{"formula": "wurtzite GaN", "sg": "P63mc", "case": "Ca on Ga's site next to Mn on Ga's site, charge +1, spin 1, about Cs symmetry, nucleus: Ga with 4 N at 1.93 to 2.07 Å, 3.17 Å from the atom with the most spin", "xc": "r2SCAN on HSE06 geometries", "⁶⁹Ga nuclear quadrupole coupling eQV_zz/h [MHz]": 28.8, "∫(ρ↑ − ρ↓) dV over the atom's Voronoi cell [electrons]": 0.008}
{"formula": "β-Ga2O3", "sg": "C2/m", "case": "vacancy of Ga, charge +1, spin 1, on the Ga site with 4 O at a mean 1.84 Å, about C1 symmetry, nucleus: Ga with 6 O at 1.91 to 2.17 Å, 8.55 Å from the atom with the most spin", "xc": "HSE06", "remark": "a lower, rearranged state exists; the state is in doubt", "⁶⁹Ga nuclear quadrupole coupling eQV_zz/h [MHz]": 25.2, "electric field gradient asymmetry parameter": 0.41, "∫(ρ↑ − ρ↓) dV over the atom's Voronoi cell [electrons]": -0.001, "local s-channel spin population (PAW-sphere projection) [electrons]": -0.001, "p contribution to the site's PAW-sphere spin magnetisation [electrons]": -0.001, "Nd↑ − Nd↓ in the atom's PAW sphere [electrons]": 0.001}